Compound; Space group; System; Functional; Result
Ge2 Nb1 Ti1; Amm2, orthorhombic; (100) in-plane biaxial strain of +1.5%; DFT (PBE); "DOS(EF) 0.584 states/eV per atom; avg. Fermi velocity vF 4.692 10⁵ m/s; E_strain 4.363 meV/atom; half-trace of the in-plane stress tensor (compression negative) 2.597 GPa"
CrWSb2; P-3m1; -; DFT (PBEsol); "DOS(EF) 0.710 states/eV per atom; avg. Fermi velocity vF 2.594 10⁵ m/s; degree of spin polarisation around EF 58.92 %; maximum atom-resolved spin moment 2.976 Bohr magnetons"
TiTa; Cmmm; -0.8% uniaxial strain along [100]; r2SCAN meta-GGA; "DOS(EF) 1.666 states/eV per atom; avg. Fermi velocity vF 3.704 10⁵ m/s; E_strain 0.270 meV/atom; uniaxial stress σ (positive in tension) -0.636 GPa"
CaF2-type NiSi2; -; (111) in-plane biaxial strain of -1.5%; DFT (PBEsol); "DOS(EF) 0.296 states/eV per atom; avg. Fermi velocity vF 6.204 10⁵ m/s; E_strain 5.439 meV/atom; half-trace of the in-plane stress tensor (compression negative) -4.450 GPa"
Heusler MgPd2In; -; -; DFT (PBEsol); "DOS(EF) 0.369 states/eV per atom; avg. Fermi velocity vF 9.810 10⁵ m/s"
Ca2 O6 Ru1 Ti1; Fm-3m, cubic; -; r2SCAN meta-GGA; "DOS(EF) 0.207 states/eV per atom; degree of spin polarisation around EF -100 %; maximum atom-resolved spin moment 1.126 Bohr magnetons"
Pt1 S2 Se2 Ti1; P2/m, monoclinic; cell parameters taken from SnPtS2Se2; DFT (PBE); DOS(EF) 0.319 states/eV per atom
LaAgO2; P-6m2; -4.5% biaxial strain in the (0001) plane, other dimensions held; PW91; DOS(EF) 0.037 states/eV per atom
Ni1 Pt1 Si2; Pmc21, orthorhombic; -1% uniaxial deformation along [010]; r2SCAN+rVV10; DOS(EF) 0.217 states/eV per atom
C1 Mo1 N3 Ta1 V2; P3m1, trigonal; (0001) in-plane biaxial strain of -2.4%; DFT (PBE); "DOS(EF) 0.289 states/eV per atom; E_strain 24.77 meV/atom; half-trace of the in-plane stress tensor (compression negative) -17.74 GPa"
Al1 Ga2 N4 Sb1; P3m1, trigonal; -; DFT (PBE); DOS(EF) 0.372 states/eV per atom
Pd1 Si1; I4/mcm, tetragonal; -; DFT (PBEsol); "DOS(EF) 0.244 states/eV per atom; relative total energy (Pnma phase taken as zero) 207.1 meV/atom"
C2 Ta2 Ti1; R-3m, rhombohedral; cell parameters taken from Ta2VC2; PW91; DOS(EF) 0.221 states/eV per atom
N1 V1; P63/mmc, hexagonal; -; DFT (PBE); "DOS(EF) 0.553 states/eV per atom; avg. Fermi velocity vF 2.378 10⁵ m/s; total energy with respect to the WC structure type 109.6 meV/atom"
TaVGe2Si2; Cm; -; DFT (PBE); DOS(EF) 0.350 states/eV per atom
La2 O6 Sc1 Ti1; P4/mmm, tetragonal; -; DFT (PBEsol); DOS(EF) 0.441 states/eV per atom